* Ba$_{6}$Sc$_{2}$Ga$_{4}$O$_{15}$ (Cc): r2SCAN meta-GGA density ρ 5.79 g/cm^3, E$_{compound}$ − E$_{competing}$ phases 84 meV atom⁻¹, atomisation energy per atom 5.55 eV per atom